First-principles data

Task: estimate the AMSET in r2SCAN with spin-orbit coupling result for BaSrO2 (Pmmn) (temperature: 300, carriers: holes, doping: 19).
Answer: Seebeck coefficient with 10¹⁹ holes per cm³ at 300 K by AMSET 407 μV/K

Task: estimate the AMSET (r2SCAN's bands fitted to HSE06's, with spin-orbit coupling) result for tetragonal Cd1 Ge1 S4 Zn1 (I-4).
Answer: Seebeck coefficient with 10¹⁹ holes per cm³ at 300 K by AMSET 401 μV/K, rate at which polar phonons scatter holes in the pure crystal at 300 K 106.2 per ps and share of polar phonons in the pure crystal's scattering of holes at 300 K 87 %

Q: What does AMSET (r2SCAN's bands fitted to HSE06's, with spin-orbit coupling) give for tetragonal K2 N4 Ti1 W1 (I-4) (temperature: 300, bands: hse06, carriers: holes, doping: 19)?
A: The Seebeck coefficient with 10¹⁹ holes per cm³ at 300 K by AMSET is 314 μV/K.

Task: estimate the AMSET (r2SCAN's bands fitted to HSE06's, with spin-orbit coupling) result for ZnBe4Se5 (R3m) (temperature: 300, bands: hse06, carriers: holes, doping: 19).
Answer: Seebeck coefficient with 10¹⁹ holes per cm³ at 300 K by AMSET 248 μV/K

Task: estimate the AMSET in r2SCAN with spin-orbit coupling result for trigonal Br6 Ca1 Hf1 (P-31m).
Answer: Seebeck coefficient with 10¹⁹ holes per cm³ at 300 K by AMSET 404 μV/K

Q: What does AMSET in r2SCAN with spin-orbit coupling give for iron pyrite (FeS$_{2}$) (temperature: 300, carriers: holes, doping: 19)?
A: The Seebeck coefficient with 10¹⁹ holes per cm³ at 300 K by AMSET is 682 μV/K.

Task: estimate the AMSET (r2SCAN's bands fitted to HSE06's, with spin-orbit coupling) result for rhombohedral I2 Mg2 Te1 (R-3m).
Answer: Seebeck coefficient with 10¹⁹ holes per cm³ at 300 K by AMSET 262 μV/K and rate at which polar phonons scatter holes in the pure crystal at 300 K 92.1 per ps

Q: What does AMSET (r2SCAN's bands fitted to HSE06's, with spin-orbit coupling) give for NbCl4 (C2/m)?
A: The Seebeck coefficient with 10¹⁹ holes per cm³ at 300 K by AMSET is 590 μV/K and the rate at which polar phonons scatter holes in the pure crystal at 300 K is 154.2 per ps.

Q: What does AMSET (r2SCAN's bands fitted to HSE06's, with spin-orbit coupling) give for hexagonal Na1 Nb1 O2 (P6$_{3}$/mmc) (temperature: 300, bands: hse06, carriers: holes, doping: 19)?
A: The Seebeck coefficient with 10¹⁹ holes per cm³ at 300 K by AMSET is 243 μV/K.

Task: estimate the AMSET (r2SCAN's bands fitted to HSE06's, with spin-orbit coupling) result for Zn5TeSe4 (I-4m2) (temperature: 300, bands: hse06, carriers: holes, doping: 19).
Answer: Seebeck coefficient with 10¹⁹ holes per cm³ at 300 K by AMSET 218 μV/K

Task: estimate the AMSET (r2SCAN's bands fitted to HSE06's, with spin-orbit coupling) result for rhombohedral ordered Mg$_{0.5}$Hg$_{0.5}$O (R-3m) (temperature: 300, bands: hse06, carriers: holes, doping: 19).
Answer: Seebeck coefficient with 10¹⁹ holes per cm³ at 300 K by AMSET 383 μV/K

Q: What does AMSET (r2SCAN's bands fitted to HSE06's, with spin-orbit coupling) give for monoclinic B1 Be2 Cu1 S4 (Pc) (temperature: 300, bands: hse06, carriers: holes, doping: 19)?
A: The Seebeck coefficient with 10¹⁹ holes per cm³ at 300 K by AMSET is 287 μV/K, the peak power factor with holes at 300 K by AMSET is 8.6 μW/(cm K²) and the peak figure of merit with holes at 300 K for an assumed lattice is 0.23.

Q: What does AMSET in r2SCAN with spin-orbit coupling give for MgZnGeSe4 (I-4) (temperature: 300, carriers: holes, doping: 19)?
A: The Seebeck coefficient with 10¹⁹ holes per cm³ at 300 K by AMSET is 371 μV/K.

Q: What does AMSET in r2SCAN with spin-orbit coupling give for trigonal Al4 Ga2 O9 (P-3c1) (temperature: 300, carriers: holes, doping: 19)?
A: The Seebeck coefficient with 10¹⁹ holes per cm³ at 300 K by AMSET is 515 μV/K.

Task: estimate the AMSET in r2SCAN with spin-orbit coupling result for Ba2ZnMoO6 (Fm-3m) (temperature: 300, carriers: holes, doping: 19).
Answer: Seebeck coefficient with 10¹⁹ holes per cm³ at 300 K by AMSET 503 μV/K

Q: What does AMSET (r2SCAN's bands fitted to HSE06's, with spin-orbit coupling) give for CuZn2AlS4 (I-42m) (temperature: 300, bands: hse06, carriers: holes, doping: 19)?
A: The Seebeck coefficient with 10¹⁹ holes per cm³ at 300 K by AMSET is 335 μV/K, the peak power factor with holes at 300 K by AMSET is 17.6 μW/(cm K²) and the peak figure of merit with holes at 300 K for an assumed lattice is 0.27.

Q: What does AMSET in r2SCAN with spin-orbit coupling give for rhombohedral Ca1 Sn1 Te2 (R-3m) (temperature: 300, carriers: holes, doping: 19)?
A: The Seebeck coefficient with 10¹⁹ holes per cm³ at 300 K by AMSET is 125 μV/K.

Q: What does AMSET (r2SCAN's bands fitted to HSE06's, with spin-orbit coupling) give for monoclinic Be2 S3 Zn1 (Cc)?
A: The Seebeck coefficient with 10¹⁹ holes per cm³ at 300 K by AMSET is 323 μV/K, the conductivity with 10¹⁹ holes per cm³ at 300 K by AMSET is 53 S/cm, the rate at which polar phonons scatter holes in the pure crystal at 300 K is 33.1 per ps and the share of polar phonons in the pure crystal's scattering of holes at 300 K is 87 %.

Q: What does AMSET (r2SCAN's bands fitted to HSE06's, with spin-orbit coupling) give for monoclinic Be4 S5 Zn1 (Cm) (temperature: 300, bands: hse06, carriers: holes, doping: 19)?
A: The Seebeck coefficient with 10¹⁹ holes per cm³ at 300 K by AMSET is 299 μV/K, the peak power factor with holes at 300 K by AMSET is 10.8 μW/(cm K²) and the peak figure of merit with holes at 300 K for an assumed lattice is 0.26.

Q: What does AMSET without the carriers' screening of phonons (r2SCAN's bands fitted to HSE06's, with spin-orbit coupling) give for trigonal Li1 Rh1 S1 Se1 (P3m1) (temperature: 300, bands: hse06, carriers: holes, doping: 19)?
A: The Seebeck coefficient with 10¹⁹ holes per cm³ at 300 K by AMSET is 503 μV/K.

Task: estimate the AMSET in r2SCAN with spin-orbit coupling result for tetragonal O1 S1 Th1 (P4/nmm) (temperature: 300, carriers: holes, doping: 19).
Answer: Seebeck coefficient with 10¹⁹ holes per cm³ at 300 K by AMSET 268 μV/K

Task: estimate the AMSET in r2SCAN with spin-orbit coupling result for rhombohedral As1 Na1 Te2 (R-3m) (temperature: 300, carriers: holes, doping: 19).
Answer: Seebeck coefficient with 10¹⁹ holes per cm³ at 300 K by AMSET 429 μV/K

Task: estimate the AMSET (r2SCAN's bands fitted to HSE06's, with spin-orbit coupling) result for Ba2ZnS3 (Pnma) (temperature: 300, bands: hse06, carriers: holes, doping: 19).
Answer: Seebeck coefficient with 10¹⁹ holes per cm³ at 300 K by AMSET 309 μV/K

Task: estimate the AMSET (r2SCAN's bands fitted to HSE06's, with spin-orbit coupling) result for Pb4ZrTi3O12 (I4mm) (temperature: 300, bands: hse06, carriers: holes, doping: 19).
Answer: Seebeck coefficient with 10¹⁹ holes per cm³ at 300 K by AMSET 238 μV/K, peak power factor with holes at 300 K by AMSET 11.6 μW/(cm K²) and peak figure of merit with holes at 300 K for an assumed lattice 0.26